Computed values

MnHf2Si2 in C2/m
functional: DFT (r2SCAN)
mean E_vac for a set of vacancies: 1.84 eV